Computed values

We ran optB86b-vdW on AlB2-type NbB2 (P6/mmm) and found that its V/N is 9.2 Å³/atom. We ran LDA on B2 CoFe (Pm-3m) (at 12 GPa) (remark: without LO-TO splitting) and found that its highest optical phonon frequency at Γ is 258 cm-1. We ran MACE-MPA-0 (machine-learned potential) on Ge2S3Se3Sn4 (P2/m, #10) and found that its V/N is 24.7 Å³/atom. We ran GGA-PBEsol on GaO3Sc (P6_3/mmc, #194) (+2.4% (11-20) biaxial strain, out-of-plane dimension fixed) and found that its computed minimum direct band gap is 2.637 eV. We ran r²SCAN on F2O5Pb3Tl2 (I4/mmm, #139) (lattice parameters set to Pb3In2O5F2 values) and found that its directional harmonic mean hole mass ⟨1/m_h*⟩⁻¹ is 0.653 m_e. When YAlN2 (P-4m2) is calculated with MACE-MPA-0+D3(BJ) (machine-learned potential), the K_0 is 133 GPa. We ran EAM (force field) on Fe2Co5Pt3 (P3m1) and found that its minimum optical phonon frequency ω_min at the Γ point (imaginary modes negative) is 33.87 cm-1. We ran GGA-PBE on As3SbSe3Te3 (Cm) (remark: doubtful: it includes the strain energy of another functional's geometry) and found that its heat of formation is -0.05 eV per atom. When Al2O6SrZr (R32, #155) is calculated with HSE06@PBE, the computed energy gap is 5.52 eV. We ran WC on FeCdIn8 (C222) (+3.6% shear strain between [010] and [100]) and found that its net magnetic moment μ is 0.19 μB per atom. When Al4Ba (I4/mmm, #139) (uniaxial strain ε = -1.5% along [001]) is calculated with PET-OMat-S (machine-learned potential), the V/N is 23.6 Å³/atom. We ran WC on Br2ClCsPb (P4/mmm, #123) and found that its elastic stiffness coefficient c13 is 7.07 GPa, its elastic stiffness coefficient c33 is 58.48 GPa and its elastic stiffness coefficient c44 is 4.54 GPa. When orthorhombic CuSe (uniaxial strain ε = +2.25% along [001]) is calculated with GGA-PBE, the electronic DOS in a window of about ±0.4 eV centered on the Fermi energy is 0.370 states/eV per atom, the energy difference ΔE with respect to the unstrained lattice is 2.885 meV atom⁻¹ and the longitudinal stress in uniaxial tension (+) or compression (−) is 2.086 GPa. We ran SevenNet-0 (machine-learned potential) on HgSeTe2Zn2 (P3m1, #156) and found that its VRH shear modulus G is 13.11 GPa, its Young's modulus (Voigt–Reuss–Hill average) is 35.57 GPa, its elastic stiffness coefficient c11 is 58.50 GPa, its elastic stiffness coefficient c12 is 30.60 GPa, its elastic stiffness coefficient c13 is 30.46 GPa and its elastic stiffness coefficient c33 is 73.56 GPa. We ran r²SCAN+rVV10 on Ge2S5SbSc (P3m1, #156) and found that its directional harmonic mean hole mass ⟨1/m_h*⟩⁻¹ is 0.865 m_e. We ran r²SCAN on spinel CrCuS4Ti (Imma, #74) (-0.5% (100) biaxial strain) and found that its electronic DOS in a window of about ±0.4 eV centered on the Fermi energy is 0.154 states/eV per atom, its electron spin polarization in an energy window around E_F is 20.58 %, its highest spin magnetic moment among all atomic sites is 2.966 μB, its energy difference ΔE with respect to the unstrained lattice is 0.586 meV atom⁻¹ and its average in-plane normal stress (+ tensile, − compressive) is -0.922 GPa. We ran GGA-PBE on Mn (Im-3m, #229) (remark: not the ground state; doubtful) and found that its VRH shear modulus G is 57.60 GPa, its Young's modulus (Voigt–Reuss–Hill average) is 160.5 GPa and its Poisson's ratio (Voigt–Reuss–Hill average) is 0.393. In the lab, Mn (I-43m) shows a shear modulus of 80 GPa. In the lab, Mn (α, complex cubic, I-43m) shows a Young's modulus of 200 GPa and a Poisson's ratio of 0.24. When AgNiO4Pb (Imma, #74) is calculated with PBE+U, the highest spin magnetic moment among all atomic sites is 1.670 μB. When CoNi2Ti2As4 (Cmce) is calculated with GGA-PBE, the unit-cell parameter a is 5.789 Å, the lattice parameter b is 13.00 Å and the unit-cell parameter c is 6.930 Å. We ran HSE06@PBE on MgSnO2 (P4mm) and found that its computed minimum direct band gap is 2.937 eV. We ran PBE+D3(BJ) on Cu2S3SeSnZn (P1, #1) (ordered, space group P1, 42% unlike pairs) (remark: doubtful: it includes the strain energy of another functional's geometry) and found that its heat of formation is -0.48 eV per atom. When InAlSb2 (R3m) is calculated with PW91 (remark: doubtful: the gap is so narrow that the bands may be inverted), the effective mass of electrons is 0.02 m_e. We ran PBE+D3 on Cs2O (R-3m, #166) (remark: doubtful: it relaxed to a cell whose proportions differ from the given one's by over 8%) and found that its effective mass of electrons is 0.34 m_e. We ran PET-MAD-S 1.6 (machine-learned potential) on CaF2-type CoSi2 (+1.6% (110) biaxial strain, out-of-plane dimension fixed) and found that its minimum optical phonon frequency ω_min at the Γ point (imaginary modes negative) is 276.4 cm-1. We ran PET-MAD-S 1.6 (machine-learned potential) on HfLaLiO6Ti (F-43m, #216) (at 10 GPa) and found that its V/N is 11.9 Å³/atom. When NbSe4V (P-6m2, #187) (+0.8% (0001) biaxial strain) is calculated with vdW-DF-cx, the net magnetic moment μ is 0.14 μB per atom. We ran GGA-PBE on FeMnNiPd (Pmmm, #47) (uniaxial strain ∥ [010]: +2%, transverse dimensions constant) and found that its net magnetic moment μ is 1.89 μB per atom. We ran LDA on L11 CuNi (at 4 GPa) and found that its computed energy gap is 0.00 eV. When ordered InGa0.5Al0.5Se3 (Cm, #8) is calculated with PBE+D3, the effective mass of electrons is 0.17 m_e. When F6PtZn (R-3, #148) (uniaxial strain ε = +1% along [11-20]) is calculated with GW (G₀W₀@PBE), the computed minimum direct band gap is 5.109 eV. When a sheet of PbTiO3 is calculated with GGA-PBEsol, the ionization energy is 4.84 eV. We ran GGA-PBEsol on AgFe (Cmmm, #65) and found that its density is 9.518 g cm⁻³, its nearest-neighbor distance averaged over all atoms is 2.614 Å, its unit-cell parameter a is 3.046 Å, its lattice parameter b is 4.249 Å, its unit-cell parameter c is 4.413 Å and its ⟨d⟩ from the Fe site to its 14 NNs is 2.823 Å.